First-principles data

1. monoclinic diarsenic triselenide [P2$_{1}$/c]: r2SCAN rms displacement of As along one axis at 0 K 4.7 pm, rms displacement of As along one axis at 300 K 12.9 pm, rms displacement of Se along one axis at 0 K 4.9 pm, rms displacement of Se along one axis at 300 K 13.6 pm
2. β-trisilicon tetranitride: r2SCAN rms displacement of N along one axis at 0 K 4.8 pm, rms displacement of N along one axis at 300 K 6.0 pm, rms displacement of Si along one axis at 0 K 3.8 pm, rms displacement of Si along one axis at 300 K 5.0 pm
3. Cu2BeSnTe4 [I-4]: r2SCAN rms displacement of Be along one axis at 0 K 7.2 pm, rms displacement of Be along one axis at 300 K 11.4 pm, rms displacement of Cu along one axis at 0 K 5.2 pm, rms displacement of Cu along one axis at 300 K 12.4 pm, rms displacement of Sn along one axis at 0 K 3.9 pm, rms displacement of Sn along one axis at 300 K 10.0 pm
4. Hg3BeTe4 [I-42m]: r2SCAN rms displacement of Be along one axis at 0 K 7.4 pm, rms displacement of Be along one axis at 300 K 12.6 pm, rms displacement of Te along one axis at 0 K 4.1 pm, rms displacement of Te along one axis at 300 K 12.7 pm, rms displacement of Hg along one axis at 0 K 4.7 pm, rms displacement of Hg along one axis at 300 K 17.7 pm